DFT results

Si7C (P-4m2), +1% biaxial strain in the (001) plane, other dimensions held; PBEsol; density of states N(E) averaged over approximately EF ± 0.2 eV 0.054 states/eV per atom; strain energy Es 2.553 meV per atom; mean in-plane stress σ∥ (positive = tensile) 2.385 GPa
KIrS2 (R-3m); TPSS; density of states N(E) averaged over approximately EF ± 0.2 eV 0.210 states/eV per atom; mean carrier speed at the Fermi energy 2.094 10⁵ m/s
B8 AlP; LDA; density of states N(E) averaged over approximately EF ± 0.2 eV 0.183 states/eV per atom; mean carrier speed at the Fermi energy 5.836 10⁵ m/s
Zr3NiO (Cmcm), +2% biaxial strain in the (001) plane, other dimensions held; vdW-DF2; density of states N(E) averaged over approximately EF ± 0.2 eV 0.830 states/eV per atom; strain energy Es 13.03 meV per atom; mean in-plane stress σ∥ (positive = tensile) 5.863 GPa
LaInS2 (Pmma); r2SCAN; density of states N(E) averaged over approximately EF ± 0.2 eV 0.326 states/eV per atom
C54 TiSi2 (Fddd), +0.8% biaxial strain in the (100) plane; LDA; density of states N(E) averaged over approximately EF ± 0.2 eV 0.382 states/eV per atom
Cd3SnS3Se (R3m); BEEF-vdW; density of states N(E) averaged over approximately EF ± 0.2 eV 0.084 states/eV per atom
Nb6IrAl (Pm-3), on the lattice of W6IrAl; HSE12; density of states N(E) averaged over approximately EF ± 0.2 eV 0.580 states/eV per atom
LaIr (P6_3/mmc); HISS; density of states N(E) averaged over approximately EF ± 0.2 eV 0.304 states/eV per atom; mean carrier speed at the Fermi energy 5.205 10⁵ m/s
Ge3C (P-3m1); HSE06; density of states N(E) averaged over approximately EF ± 0.2 eV 0.053 states/eV per atom
Mn2Co3Al (Cmmm), +2.25% biaxial strain in the (100) plane; r2SCAN+rVV10; density of states N(E) averaged over approximately EF ± 0.2 eV 0.480 states/eV per atom; spin polarisation in the vicinity of the Fermi level 42.97 %; maximum local spin moment 3.055 Bohr magnetons; strain energy Es 15.00 meV per atom; mean in-plane stress σ∥ (positive = tensile) 8.821 GPa
TaNbTiN3 (Amm2), on the lattice of TaNbVN3; vdW-DF-cx; density of states N(E) averaged over approximately EF ± 0.2 eV 0.468 states/eV per atom
Ba2NiSi3 (Pmm2); HSE06; density of states N(E) averaged over approximately EF ± 0.2 eV 0.343 states/eV per atom; GH 39.35 GPa; aggregate Young's modulus Y (VRH) 97.44 GPa; νH 0.238; vL (polycrystal) 4.920 km/s; polycrystalline transverse sound velocity 2.884 km/s
HfAuCuIn (F-43m), on the lattice of HfPdCuIn; PBEsol; density of states N(E) averaged over approximately EF ± 0.2 eV 0.318 states/eV per atom; mean carrier speed at the Fermi energy 7.273 10⁵ m/s
Ba2Zn4Al2SiGe (Amm2), -2.25% uniaxial strain along [001]; r2SCAN+SOC; density of states N(E) averaged over approximately EF ± 0.2 eV 0.370 states/eV per atom; strain energy Es 2.360 meV per atom; longitudinal stress in uniaxial tension (+) or compression (−) -1.644 GPa
TiRu7 (Fm-3m); HSE06 (remark: doubtful); density of states N(E) averaged over approximately EF ± 0.2 eV 0.988 states/eV per atom
HfPt7 (Fm-3m); TM; density of states N(E) averaged over approximately EF ± 0.2 eV 0.988 states/eV per atom
Ba2SrNa (Cmm2), on the lattice of Ba2SrCa; rev-vdW-DF2; density of states N(E) averaged over approximately EF ± 0.2 eV 1.097 states/eV per atom
MgTiCu4 (F-43m); PBEsol; density of states N(E) averaged over approximately EF ± 0.2 eV 0.569 states/eV per atom; GH 63.54 GPa; aggregate Young's modulus Y (VRH) 164.3 GPa; second-order elastic constant C11 198.0 GPa; second-order elastic constant C12 99.09 GPa; second-order elastic constant C44 75.15 GPa
β-ZrSi, +1.2% uniaxial strain along [010]; HISS; density of states N(E) averaged over approximately EF ± 0.2 eV 0.206 states/eV per atom; mean carrier speed at the Fermi energy 6.155 10⁵ m/s; strain energy Es 2.603 meV per atom; longitudinal stress in uniaxial tension (+) or compression (−) 4.019 GPa
AlB2-type ZrB2 (P6/mmm), +2.25% shear strain between [11-20] and [1-100]; PBEsol; density of states N(E) averaged over approximately EF ± 0.2 eV 0.102 states/eV per atom; strain energy Es 4.316 meV per atom; shearing stress (τ) 6.086 GPa
NbS2 (R3m), on the lattice of NbSe2; HSE06+D3(BJ); density of states N(E) averaged over approximately EF ± 0.2 eV 0.815 states/eV per atom; mean carrier speed at the Fermi energy 2.473 10⁵ m/s
PdAl (Pmmn), on the lattice of NiAl; v2-sregTM; density of states N(E) averaged over approximately EF ± 0.2 eV 0.371 states/eV per atom; mean carrier speed at the Fermi energy 7.525 10⁵ m/s
In5N4P (R3m), at 10 GPa; r2SCAN; density of states N(E) averaged over approximately EF ± 0.2 eV 0.060 states/eV per atom